At the B3LYP-D4/C-PCM level, the aqueous oxidation of the Si-Si bond of SiH2(OH)-Si(GeH3)3 (a cluster model of SiGe) by HO2⁻ (extra explicit H2O: 3, etchant: 1 mol/L, reaction type: multistep oxidation) (remark: this method missed its lab check) shows a ΔG at 25 °C from the lower to the upper of the two points defining the ωB97M-V barrier of 43.3 kJ/mol.